DFT results

compound, case, functional, remark, Cl 2p3/2 binding energy plus the adsorbate-free surface's work function minus the 2p3/2 binding energy of Cl bonded to Mo in gaseous MoOCl4 [eV], "Cl 2p3/2 initial-state shift vs. Mo-bound Cl in MoOCl4(g), adsorbate-free surface work function added [eV]", "Cl 2p3/2 final-state shift (screening part only) vs. Mo-bonded Cl in MoOCl4(g), after adding the adsorbate-free surface work function [eV]"
clean (110) surface of molybdenum, "Cl atom (in Cl3MoO; bonded to Mo, and to 2 Mo of the surface; one of 2 alike) of the adsorbed product of the step MoOCl4 → MoOCl3* + Cl*, coverage 0.89 per nm²", r²SCAN ΔSCF on r²SCAN+rVV10 geometries, not checked against measurements; the product may have lower forms, -1.99, 0.32, -2.31